Calculated properties

Task: estimate the SevenNet-0+D3(BJ) (machine-learned potential) result for Ca₂AlTaO₆ [Fm3̄m].
Answer: volume 11 Å³ per atom

Task: estimate the GGA-PBEsol result for InAl3BP5 [R3m].
Answer: formation energy -0.3 eV per atom

Q: What does r²SCAN+D3(BJ) give for AgPCO [P21/m]?
A: The formation energy is -0.1 eV per atom.

Task: estimate the GGA-PBEsol result for TaNbWMo [I4/mmm].
Answer: bulk modulus 249 GPa

Q: What does AM05 give for LaLuZrGa2 [I-4m2]?
A: The density of states within about 0.2 eV of the Fermi level is 1.015 states/eV per atom.

Q: What does rigid-ion Morse (force field) give for Ba2Sn3O8 [C2/m] (+1.5% biaxial strain in the (001) plane, other dimensions held) (remark: without LO-TO splitting)?
A: The highest zone-center phonon frequency is 724 cm⁻¹.

Task: estimate the GGA-PBEsol result for Li2AcBS4 [I-42m].
Answer: formation energy -1.4 eV per atom

Task: estimate the r2SCAN meta-GGA result for Sn₄PbGeS₂Te₄ [Cm].
Answer: elastic Debye temperature 177.0 K

Task: estimate the GGA-PBEsol result for Ca₃BPO₃ [P6₃/mmc] (remark: doubtful).
Answer: hole mass (harmonic mean over directions) 1.423 m_e

Q: What does r2SCAN meta-GGA give for TiPt₅P [P4/mmm]?
A: The lattice constant a is 3.933 Å, the lattice constant c is 6.877 Å, the density is 16.46 g/cm³, the mean distance to the nearest neighbour is 2.546 Å, the shortest distance from Pt to its first shell of neighbours is 2.452 Å and the longest distance from Pt to its first shell of neighbours is 2.786 Å.

Q: What does mTASK give for wurtzite BAs [P63mc]?
A: The calculated band gap is 1.7 eV.
Measurements on BAs (cubic, F-43m) find a band gap of 1.81 eV.

Q: What does BLYP give for In₂Ga₂AsSb₃ [Cm] (at 3 GPa)?
A: The volume is 32 Å³ per atom.

Q: What does DFT-LDA give for AgInSeTe [Cc]?
A: The highest zone-centre vibration of the computed cell is 204.4 cm⁻¹.

Task: estimate the DFT-LDA result for CsYTlInI₆ [R3] (remark: doubtful: it includes the strain energy of another functional's geometry).
Answer: energy of mixing from CsYTl2I6 and CsYIn2I6 in the R3 structure -1.526 meV/atom

Task: estimate the MACE-MPA-0+D3(BJ) (machine-learned potential) result for Ag₂TlBiI₄Br₂ [P1] (remark: without LO-TO splitting).
Answer: highest zone-center phonon frequency 142 cm⁻¹

Task: estimate the HSE06 hybrid DFT result for SrLuAgSe₃ [Cmcm].
Answer: calculated smallest direct gap 2.462 eV and hole mass (harmonic mean over directions) 0.426 m_e

Q: What does r2SCAN meta-GGA give for VSn [R3̄m] (on the lattice of SiSn)?
A: The net magnetic moment is 0.8 μB per atom.

Q: What does HSE06 hybrid DFT give for VCu₃ [Pm3̄m]?
A: The density of states within about 0.2 eV of the Fermi level is 0.266 states/eV per atom, the spin polarisation near the Fermi level is -24.37 % and the largest spin moment on one atom is 2.766 μB.

Q: What does PET-MAD-S 1.6 (machine-learned potential) give for Sn₂PbZnSeTe₃ [Amm2]?
A: The formation energy is -0.4 eV per atom.

Q: What does r2SCAN meta-GGA give for CuGaC₄N₄ [P4̄3m]?
A: The lowest optical phonon at the zone centre (negative if imaginary) is 62.77 cm⁻¹, the mean electronic relative permittivity is 2.784, the long-wavelength refractive index (mean over directions) is 1.669 and the birefringence (extraordinary less ordinary index) is 0.000.

Q: What does PBEsol+SOC give for tetragonal rutile tin(IV) oxide?
A: The calculated band gap is 1.0 eV.
In experiments on it, the band gap is 3.6 eV (tetragonal).

Task: estimate the GGA-PBEsol result for NbRh [P4/mmm] (+2.4% shear strain between [100] and [001]).
Answer: density of states within about 0.2 eV of the Fermi level 0.812 states/eV per atom, mean Fermi velocity 6.107 10⁵ m/s, energy relative to the unstrained cell 3.159 meV/atom and shear stress 2.749 GPa

Q: What does GGA-PBEsol give for Ag₂ZnSiSe₄ [Pc]?
A: The density is 5.522 g/cm³, the mean distance to the nearest neighbour is 2.384 Å, the lattice constant a is 6.686 Å, the lattice constant b is 6.879 Å, the lattice constant c is 10.53 Å and the β of the conventional cell is 129.1 °.

Q: What does GGA-PBEsol give for AlBNSb [Pmm2]?
A: The bulk modulus is 101 GPa.